crystal	space group	case	theory	remark	result
monoclinic Al₃B₅N₅P₃	Cm	neutral boron vacancy (VB) (site 1 of 5), 32-atom host supercell	r²SCAN+D3(BJ)	doubtful: the cell, or its vacuum, may be too small for this result	net spin magnetization integrated over the cell 0.500 Bohr magnetons; maximum local spin moment 0.152 Bohr magnetons
orthorhombic MgZnO₂	Pmc2₁	phosphorus-for-oxygen substitution (PO) (next to 3 Mg and 1 Zn), on 1 of 16 sublattice sites	DFT-LDA	-	net spin magnetization integrated over the cell 1 Bohr magnetons; maximum local spin moment 0.595 Bohr magnetons
trigonal CsFeS₂O₈	P3̄	nitrogen-for-oxygen substitution (NO) (2-fold site), 4.17% N doping	LDA+U	not the ground state	net spin magnetization integrated over the cell 14 Bohr magnetons; maximum local spin moment 4.380 Bohr magnetons
rhombohedral Ba₂BiTaO₆	-	cobalt-for-tantalum substitution (CoTa), on 1 of 4 sublattice sites	r²SCAN+rVV10	-	net spin magnetization integrated over the cell 2 Bohr magnetons; maximum local spin moment 2.356 Bohr magnetons
ilmenite-type NiTiO₃	-	platinum-for-nickel substitution (PtNi), on 1 of 8 sublattice sites	r²SCAN+rVV10	not the ground state	net spin magnetization integrated over the cell 14 Bohr magnetons; maximum local spin moment 1.664 Bohr magnetons
rhombohedral SrSnO₃	R3̄c	silver-for-strontium substitution (AgSr), 12.5% Ag doping	r2SCAN meta-GGA	-	net spin magnetization integrated over the cell 1 Bohr magnetons; maximum local spin moment 0.212 Bohr magnetons
D03 Fe3Ga	Fm-3m	Pb substituting for Ga, 1 in 8	r²SCAN+rVV10	doubtful	net spin magnetization integrated over the cell 60.93 Bohr magnetons
CrSeI	P21/m	S substituting for Se, 1 in 8	r²SCAN+rVV10	-	net spin magnetization integrated over the cell 24 Bohr magnetons; maximum local spin moment 3.095 Bohr magnetons
Sr2Rh4NiSb3	P-4m2	neutral Sr-on-Rh antisite (site 3 of 3), 30-atom cell	HSEsol	doubtful	net spin magnetization integrated over the cell 1.376 Bohr magnetons
trigonal SrBi₂O₆	P3̄1m	cobalt-for-bismuth substitution (CoBi), on 1 of 6 sublattice sites	DFT-LDA	-	net spin magnetization integrated over the cell 2 Bohr magnetons; maximum local spin moment 1.177 Bohr magnetons
trigonal Cd₃SSe₂	P3m1	indium-for-cadmium substitution (InCd) (site 3 of 6), on 1 of 18 sublattice sites	DFT (PBEsol)	doubtful	net spin magnetization integrated over the cell 0.341 Bohr magnetons; maximum local spin moment 0.022 Bohr magnetons
cinnabar (HgS)	P3221	W substituting for Hg, 1 in 12	MN15-L	-	net spin magnetization integrated over the cell 2.074 Bohr magnetons; maximum local spin moment 1.966 Bohr magnetons
O1-NiO2	P-3m1	Mg substituting for Ni, 1 in 9	DFT-LDA	-	net spin magnetization integrated over the cell 0.000 Bohr magnetons; maximum local spin moment 0.000 Bohr magnetons
Ga4As3Sb	I-42m	neutral Sb vacancy, 40-atom cell	DFT-LDA	doubtful	net spin magnetization integrated over the cell 0.000 Bohr magnetons; maximum local spin moment 0.000 Bohr magnetons
HfSeH2	R3m	neutral Hf vacancy, 32-atom cell	r²SCAN+D3(BJ)	doubtful	net spin magnetization integrated over the cell 0.444 Bohr magnetons; maximum local spin moment 0.140 Bohr magnetons
orthorhombic In₅Al₂PAs₆	Imm2	neutral interstitial arsenic (Asᵢ), 28-atom host supercell	r2SCAN meta-GGA	doubtful: the moment doesn't fit the electron count, so bands are partly filled on this k-mesh	net spin magnetization integrated over the cell 0.833 Bohr magnetons; maximum local spin moment 0.193 Bohr magnetons
cubic Mn₂CoAl	F4̄3m	palladium-for-cobalt substitution (PdCo), on 1 of 8 sublattice sites	LC-ωPBE	doubtful: the run may have ended in a false, metastable or unconverged electronic or spin state	net spin magnetization integrated over the cell 65 Bohr magnetons; maximum local spin moment 3.839 Bohr magnetons
orthorhombic Ba₂SiO₄	Pnma	sodium-for-barium substitution (NaBa) (20-fold site), on 1 of 8 sublattice sites	DFT-LDA	-	net spin magnetization integrated over the cell 0.995 Bohr magnetons; maximum local spin moment 0.256 Bohr magnetons
tetragonal CrPd₁₄Te	P4/mmm	neutral palladium vacancy (VPd) (site 4 of 5), 32-atom host supercell	OFR2	doubtful	net spin magnetization integrated over the cell 5.516 Bohr magnetons
La2S2Po	P-3m1	Sb substituting for Po, 1 in 6	r2SCAN meta-GGA	-	net spin magnetization integrated over the cell 1 Bohr magnetons; maximum local spin moment 0.247 Bohr magnetons
rhombohedral MgMn₂SnO₆	R3	neutral manganese vacancy (VMn) (site 1 of 2), 40-atom host supercell	PBEsol+U	-	net spin magnetization integrated over the cell 25 Bohr magnetons; maximum local spin moment 4.299 Bohr magnetons
orthorhombic CaFeGaO₄	Cmcm	neutral lithium interstitial defect (Liᵢ), 28-atom host supercell	DFT (PBEsol)	doubtful	net spin magnetization integrated over the cell 0.075 Bohr magnetons; maximum local spin moment 3.569 Bohr magnetons
WMo4S8Se2	Cm	Fe substituting for Mo (site 3 of 4), 1 in 12	rVV10	doubtful: it relaxed to a cell whose proportions differ from the given one's by over 8%	net spin magnetization integrated over the cell 2 Bohr magnetons; maximum local spin moment 1.317 Bohr magnetons
wurtzite ZnTe	-	iron-for-zinc substitution (FeZn), 5.56% Fe doping	BLYP	-	net spin magnetization integrated over the cell 4 Bohr magnetons; maximum local spin moment 3.383 Bohr magnetons